| formula | symmetry | system | method | remark | result |
|---|---|---|---|---|---|
| CoNi3Ge2 | P4mm, #99 | +2.4% biaxial strain parallel to (001), zero out-of-plane strain | r²SCAN | - | electronic density of states near the Fermi level (within about 0.2 eV) 0.704 states/eV per atom; E_strain 15.36 meV atom⁻¹; average in-plane stress (σxx + σyy)/2 (tensile > 0) 8.247 GPa |
| Sr2PtAl | R3m, #160 | +2.4% biaxial strain parallel to (0001), zero out-of-plane strain | mBEEF | - | electronic density of states near the Fermi level (within about 0.2 eV) 0.824 states/eV per atom; mean carrier speed at the Fermi energy 4.427 10⁵ m/s; E_strain 8.967 meV atom⁻¹; average in-plane stress (σxx + σyy)/2 (tensile > 0) 1.752 GPa |
| RuCo5Cu2 | Immm, #71 | strained +4.5% in shear between [001] and [100] | GGA-PBEsol | - | electronic density of states near the Fermi level (within about 0.2 eV) 1.246 states/eV per atom; spin polarisation of the electronic states near the Fermi level -43.62 %; largest atomic spin magnetic moment 1.595 μB; E_strain 10.80 meV atom⁻¹; shearing stress 6.889 GPa |
| NbV4Rh | F-43m, #216 | +3% strain along the [001] axis, no transverse cell relaxation | DFT-LDA | - | electronic density of states near the Fermi level (within about 0.2 eV) 1.275 states/eV per atom; E_strain 11.13 meV atom⁻¹; uniaxial stress (+ tensile, − compressive) 8.457 GPa |
| CrB-type ScSi | Cmcm | - | HSE12s | - | electronic density of states near the Fermi level (within about 0.2 eV) 0.406 states/eV per atom; mean carrier speed at the Fermi energy 5.747 10⁵ m/s |
| BaBi2Se6 | P-31m, #162 | - | DFT-LDA | doubtful | electronic density of states near the Fermi level (within about 0.2 eV) 0.367 states/eV per atom |
| WC-type ZrTe | - | [1-100] axis strained uniaxially by +1.5% | AM05 | doubtful: the average over energy may be far from the value at the Fermi level itself, and can even change the other way | electronic density of states near the Fermi level (within about 0.2 eV) 0.173 states/eV per atom |
| WTa5Al2 | P-4m2, #115 | - | rMS-RPBEl | doubtful: the average over energy may be far from the value at the Fermi level itself, and can even change the other way | electronic density of states near the Fermi level (within about 0.2 eV) 1.281 states/eV per atom |
| Ta2Zn3Al3 | Pmmm, #47 | - | HSE | - | electronic density of states near the Fermi level (within about 0.2 eV) 0.216 states/eV per atom |
| Zn2SnSSe2 | Imm2, #44 | - | LAK | - | electronic density of states near the Fermi level (within about 0.2 eV) 0.164 states/eV per atom |
| Sc4BSb2 | I4/mmm, #139 | - | optB88-vdW | - | electronic density of states near the Fermi level (within about 0.2 eV) 0.699 states/eV per atom |
| Ru6PtNi2 | P-3m1, #164 | lattice fixed to that of Fe6PtNi2 | HISS | doubtful: it relaxed to a cell whose proportions differ from the given one's by over 8% | electronic density of states near the Fermi level (within about 0.2 eV) 0.813 states/eV per atom |
| TiMoS2Se2 | P3m1 | +3% uniaxial strain along [11-20] | HSE06+D3(BJ) | - | electronic density of states near the Fermi level (within about 0.2 eV) 0.123 states/eV per atom; E_strain 8.446 meV atom⁻¹; uniaxial stress (+ tensile, − compressive) 4.756 GPa |
| VNb5Sn2 | P-4m2, #115 | -0.8% biaxial strain parallel to (100) | GGA-PBEsol | doubtful: the cells may differ in a second way, such as a distortion that only some of them made, so their differences needn't come from the stated change | electronic density of states near the Fermi level (within about 0.2 eV) 1.364 states/eV per atom; E_strain -0.945 meV atom⁻¹; average in-plane stress (σxx + σyy)/2 (tensile > 0) -0.748 GPa |
| FeNi2Au | R-3m, #166 | - | r²SCAN | - | electronic density of states near the Fermi level (within about 0.2 eV) 0.863 states/eV per atom; mean carrier speed at the Fermi energy 3.754 10⁵ m/s; spin polarisation of the electronic states near the Fermi level -67.64 %; largest atomic spin magnetic moment 3.108 μB |
| CoTi2Si2 | C2/m, #12 | - | DFT-LDA | - | electronic density of states near the Fermi level (within about 0.2 eV) 0.780 states/eV per atom |